Calculated properties

Within HSE06, a neutral iron vacancy in iron iridium oxide (FeIrO4) (I4_1md) (24 atoms/cell) (remark: doubtful: a label or description may not fit the structure that was computed) is found to have a total spin moment per cell of 2 μB and a largest local spin magnetic moment μ_spin of 2.110 μB.

Within HSE06, a bismuth-for-tin substitution in barium gallium tin hydride (BaGaSnH) (P3m1) (on 1 of 9 sublattice sites) is found to have a calculated largest energy gap near the Fermi level of 0.396 eV and a calculated E_LUMO − E_HOMO of 0.000 eV.

Within PBEsol+D3(BJ), the (11-20) surface of Ca1 Cl6 Cs1 Sb1 (P312) (14.0 Å thick layer) is found to have a VBM depth below vacuum of 6.69 eV.

Within LDA+SOC, niobium gallium carbide (Nb4GaC3) (P6_3/mmc) is found to have an average DOS within approximately ±0.4 eV of the Fermi level of 0.302 states/eV per atom.

Within PET-OMAD-S (machine-learned potential), strontium iridium germanide (SrIr2Ge2) (I4/mmm) is found to have a formation energy per atom of -0.66 eV atom⁻¹.

The (001) surface of Ta-Sn compound TaSn (P2_13) (8.1 Å thick layer) was studied in PBEsol, where its work function φ equals 4.22 eV.

A neutral cobalt vacancy (next to 8 Co and 4 Pd) in Co-Pd compound Co5Pd3 (I4/mmm) (32 atoms/cell) was studied in GAM, where its average DOS within approximately ±0.4 eV of the Fermi level equals 1.186 states/eV per atom, its spin polarisation in the vicinity of the Fermi level equals -78.65 %, its total spin moment per cell equals 40.21 μB and its largest local spin magnetic moment μ_spin equals 1.999 μB.

Within PET-OMAD-S (machine-learned potential), the Pt-Pb compound Pt3Pb7 (Im-3m) is found to have a formation energy per atom of -0.09 eV atom⁻¹.

Within r2SCAN, Pb substituting for Mo in Zn2Mo3O8 (P63mc) (1 in 6) (remark: doubtful: the cells may differ in a second way, such as a distortion that only some of them made, so their differences needn't come from the stated change) is found to have a substitution energy of 5.15 eV.

A neutral indium vacancy (next to 4 P) in Al6 As3 In2 P5 (P3m1) (vs. pure elements, 64 atoms/cell) was studied in SCAN (remark: doubtful: it includes the strain energy of another functional's geometry), where its E_form equals 4.00 eV.

A barium-for-strontium substitution in Sr-Au-Al-Sn compound Sr2Au4AlSn3 (P-4m2) (on 1 of 6 sublattice sites) was studied in r2SCAN, where its average DOS within approximately ±0.4 eV of the Fermi level equals 0.368 states/eV per atom.

A lead-for-tin substitution (11-fold site) in Sr-Sn compound SrSn4 (C2/c) (on 1 of 24 sublattice sites) was studied in LDA, where its average DOS within approximately ±0.4 eV of the Fermi level equals 0.488 states/eV per atom.

the Ca-Y-Ag compound Ca2YAg (P4mm) was studied in PBEsol (remark: without LO-TO splitting), where its top zone-centre optical mode equals 160 1/cm.

strontium rhodium fluoride (SrRhF6) (R-3m) was studied in HSE06, where its largest local spin magnetic moment μ_spin equals 0.779 μB.

The (10-10) surface of BaTaSe3 (P63/mmc) (18.4 Å film) was studied in vdW-DF-cx (remark: doubtful), where its work function φ equals 3.09 eV.

A neutral chlorine vacancy in Ca1 Cl2 I2 Rb2 (I4/mmm) (vs. pure elements, 35 atoms/cell) was studied in LDA (remark: doubtful: it includes the strain energy of another functional's geometry), where its E_form equals 4.91 eV.

An antimony-for-molybdenum substitution (site 2 of 2) in β-MgMoO4 (C2/m) (on 1 of 4 sublattice sites) was studied in LDA, where its total spin moment per cell equals 1 μB and its largest local spin magnetic moment μ_spin equals 0.247 μB.

The (10-10) surface of NbV5 (P-3m1) (7.4 Å film) was studied in AM05 (remark: doubtful: it includes the strain energy of another functional's geometry), where its surface energy σ equals 3.02 J/m².

Within r2SCAN, a titanium-for-scandium substitution (next to 3 Ga, 1 Ni, 4 Ru and 6 Sc) in Sc-Ru-Ni-Ga compound Sc4Ru2NiGa (R-3m) (on 1 of 16 sublattice sites) is found to have a substitution energy of 0.08 eV.

B4 C4 Ca1 Sr1 (I422) was studied in PBEsol, where its average volume per atom equals 11.0 Å³ per atom.

A neutral hafnium antisite on the zirconium site (next to 6 Bi, 2 Hf and 2 Zr) in ordered Hf0.25Zr0.75Bi (Pmmn) (vs. pure elements, 32 atoms/cell) was studied in PET-MAD-S 1.6 (machine-learned potential), where its E_form equals 0.39 eV.

ordered Ba0.5Sr0.5Te (P4/mmm) was studied in MACE-MPA-0 (machine-learned potential), where its formation energy per atom equals -1.77 eV atom⁻¹.

Within PBEsol, the Ca-Pb-Ag-Bi compound CaPbAg2Bi2 (Cm) is found to have an average volume per atom of 26.1 Å³ per atom.

A neutral tellurium vacancy (next to 1 Cu and 2 Pt) in platinum copper telluride (PtCuTe4) (P2/m) (48 atoms/cell) was studied in r2SCAN, where its average DOS within approximately ±0.4 eV of the Fermi level equals 0.458 states/eV per atom.

β-RbCrCl3 was studied in r2SCAN (remark: not the ground state), where its net magnetic moment μ equals 0.80 μ_B/atom.

Cd1 Mg5 S1 Se5 (P31m) was studied in SevenNet-0 (machine-learned potential), where its Hill-averaged shear modulus GH equals 16.54 GPa, its VRH Young's modulus equals 44.31 GPa, its c11 equals 69.21 GPa, its c12 equals 37.37 GPa, its c13 equals 31.01 GPa and its c33 equals 76.57 GPa.

Within PBEsol, the neutral strontium self-interstitial in strontium titanium oxide (Sr2Ti2O5) (P4/mmm) (36 atoms/cell) is found to have an average DOS within approximately ±0.4 eV of the Fermi level of 0.354 states/eV per atom.

The (100) surface of Mn-Co-Al compound Mn2Co3Al (Cmmm) (7.9 Å thick layer) was studied in PBEsol, where its average DOS within approximately ±0.2 eV of the Fermi level equals 0.902 states/eV per atom, its spin polarisation in the vicinity of the Fermi level equals 10.11 % and its largest local spin magnetic moment μ_spin equals 3.063 μB.

Within r2SCAN+rVV10, δ-WN is found to have an average DOS within approximately ±0.4 eV of the Fermi level of 0.499 states/eV per atom.

Within r2SCAN+rVV10, the (100) surface of barium iron rhodium arsenide (BaFeRhAs2) (I-4m2) (6.0 Å thick layer) is found to have a net magnetic moment μ of 0.49 μ_B/atom.

A neutral Y-on-Ir antisite in Y2VIr3 (R-3m) (24-atom cell, from the pure elements) was studied in SevenNet-0 (machine-learned potential), where its E_form equals 2.59 eV.

The (010) surface of As5 Bi1 Y6 (C2/m) (18.6 Å thick layer) was studied in HSE06, where its work function φ equals 3.76 eV.